Relaxed structures from a DFT study of an O vacancy in amorphous In-Ga-Zn oxide (In:Ga:Zn = 3:1:1)

They can include metastable forms and reference structures, such as a clean host or a free molecule. Learned potentials proposed many of the starting structures, and made any amorphous part.

A periodic cell (Ga14In42O97Zn14, charge +2), relaxed in HSE06:
167
Lattice="13.0071 0 0 0 13.0071 0 0 0 13.0071" pbc="T T T"
O 11.873 0.77 0.047
O 3.241 5.842 0.081
O 0.304 6.253 0.104
O 8.216 8.336 0.16
O 3.688 11.347 0.227
O 6.434 10.485 0.284
Ga 11.655 7.053 0.382
O 10.434 5.676 0.525
Ga 5.087 6.024 0.592
Zn 8.415 10.345 0.621
Zn 11.507 10.338 0.606
O 8.954 0.658 0.746
Ga 1.909 6.918 0.709
O 7.003 5.479 0.755
Ga 8.117 2.229 0.856
In 12.695 2.409 0.958
In 3.366 3.44 0.956
In 1.93 10.357 0.963
O 1.309 3.726 1.058
Ga 3.282 0.35 1.333
O 5.513 7.71 1.299
O 1.597 12.591 1.256
O 11.598 8.573 1.446
Ga 5.12 11.002 1.384
O 6.364 2.268 1.507
In 7.595 7.291 1.886
O 4.573 4.839 2.095
O 11.593 11.703 2.081
Zn 10.057 13.005 2.137
O 4.814 12.673 2.238
O 8.734 3.369 2.26
O 8.876 11.247 2.317
O 11.896 3.644 2.413
In 6.648 4.19 2.38
In 10.187 4.953 2.466
O 1.882 6.752 2.51
O 3.432 1.94 2.6
In 0.543 5.057 2.659
O 1.207 10.114 2.833
O 4.369 10.12 2.783
O 11.905 6.233 2.94
O 9.38 6.976 2.971
Ga 11.084 7.826 3.017
O 0.325 1.472 3.07
In 0.428 12.127 3.127
In 5.549 1.432 3.27
O 7.438 9.031 3.341
In 3.488 5.881 3.546
O 6.906 5.933 3.467
Zn 10.489 10.871 3.496
O 10.302 1.074 3.75
Ga 2.038 1.638 3.828
O 2.019 4.355 3.925
O 2.255 12.805 3.933
In 5.489 8.805 4.007
In 7.629 11.359 3.952
O 7.297 0.461 4.054
In 8.651 2.376 4.23
In 11.802 2.495 4.151
Zn 2.058 9.02 4.198
O 10.688 9.094 4.249
O 6.588 3.15 4.277
In 3.983 11.722 4.269
O 10.149 4.018 4.487
O 3.722 7.827 4.465
In 8.635 8.044 4.801
O 12.189 11.688 4.789
O 5.871 10.741 4.991
O 4.796 0.609 5.131
O 9.317 11.508 5.147
In 6.387 5.238 5.331
O 4.313 5.349 5.384
O 2.893 10.368 5.364
O 0.572 8.387 5.484
Zn 10.783 12.966 5.452
O 2.006 2.123 5.592
O 12.575 5.313 5.62
O 6.608 7.489 5.585
In 12.178 9.82 5.591
Ga 10.754 5.217 5.773
O 10.041 6.894 5.814
In 2.263 4.279 5.998
In 6.864 0.814 6.147
O 11.855 1.797 6.07
O 8.731 1.707 6.192
Ga 0.303 6.803 6.422
In 3.831 7.188 6.534
O 2.024 6.249 6.662
O 8.493 9.094 6.682
In 3.632 1.278 6.767
Zn 5.69 10.853 6.946
O 7.047 4.381 7.021
Zn 0.42 1.963 7.161
In 9.12 11.135 7.232
O 3.673 3.439 7.329
O 11.115 9.951 7.308
In 2.576 10.612 7.336
O 10.384 4.489 7.44
Ga 7.031 7.812 7.391
O 7.112 12.168 7.406
O 10.6 12.737 7.465
In 10.289 1.896 7.633
In 10.127 7.985 7.642
O 4.145 12.075 7.58
O 5.617 1.581 7.681
O 0.905 3.894 7.676
O 3.426 8.828 7.827
O 5.411 6.778 7.91
O 12.191 6.937 7.957
O 0.978 11.675 8.002
O 2.033 1.373 8.217
O 8.376 6.866 8.224
O 6.229 9.373 8.195
Zn 12.031 11.565 8.203
In 5.558 3.66 8.266
In 12.148 4.574 8.516
In 8.485 4.827 8.573
O 12.017 2.391 8.864
O 9.095 2.851 8.988
In 5.685 12.975 9.038
In 2.32 3.288 9.076
In 4.744 8.119 9.314
O 8.808 10.876 9.295
O 10.303 8.492 9.649
Ga 7.218 10.123 9.638
In 1.899 12.837 9.569
O 6.867 4.165 9.811
O 4.229 3.393 9.917
In 12.147 7.487 10.063
O 12.021 11.091 10.085
O 3.176 6.915 10.156
O 5.949 11.295 10.207
O 3.904 0.215 10.334
O 12.019 5.429 10.393
O 0.836 8.607 10.485
Zn 10.268 10.424 10.478
O 2.188 10.968 10.533
O 6.466 1.151 10.624
In 8.317 1.96 10.593
O 7.265 8.606 10.655
O 10.015 0.789 10.779
In 11.883 1.679 10.838
O 1.88 4.23 10.834
O 8.976 5.637 10.911
Ga 0.457 10.373 10.87
O 0.67 0.648 10.975
In 3.774 5.171 11.116
O 4.311 9.138 11.125
Ga 2.549 8.306 11.155
In 4.159 11.281 11.227
In 9.118 7.688 11.276
In 4.756 1.978 11.423
In 7.125 4.891 11.722
O 5.585 6.441 11.743
Zn 0.355 4.719 11.828
Zn 10.473 4.728 11.818
O 11.152 7.895 11.875
O 11.915 3.367 12.134
O 8.28 3.161 12.289
In 6.098 8.545 12.406
O 9.966 10.867 12.442
Zn 10.069 12.824 12.41
O 4.894 3.861 12.464
O 0.248 10.732 12.686
Zn 0.459 12.742 12.667
O 3.464 1.535 12.97
O 2.276 8.546 12.973
